Computed values

r2SCAN meta-GGA gives wurtz-kesterite Ag₂ZnSiS₄ (6 GPa) an orientationally averaged effective hole mass (harmonic average) of 0.803 m_e.

DFT (PBEsol) predicts that Sn2Pb2GeSTe4 (Imm2) (-1% biaxial strain in the (001) plane) has an orientationally averaged effective hole mass (harmonic average) of 0.073 m_e, a strain-induced change in total energy of 2.828 meV/atom and a mean in-plane normal stress in the tension-positive convention of -1.436 GPa.

HSE06+D3(BJ) gives orthorhombic C₃H₂₀N₄Se₁₀ (Fmm2, No. 42) (remark: doubtful) an orientationally averaged effective hole mass (harmonic average) of 2.828 m_e.

r2SCAN meta-GGA gives hexagonal YScCO (P6₃mc, No. 186) an orientationally averaged effective hole mass (harmonic average) of 1.186 m_e and a median photon energy of the optical transitions of 4.112 eV.